Task: estimate the r2SCAN with HSE06 band edges result for Pt3Os on a-SiO2 (remark: a learned potential made the glass; doubtful).
Answer: hole barrier 4.23 eV